Simulation summary

DFT-PBEsol run on TiNbAl2 in P4/mmm, neutral Nb vacancy, 32-site supercell finished: DOS near EF (about ±0.4 eV) = 0.640 states/eV per atom
DFT-r2SCAN run on LaPdNi3B in P6/mmm, neutral La vacancy (18-fold site), 36-site supercell finished: DOS near EF (about ±0.4 eV) = 0.376 states/eV per atom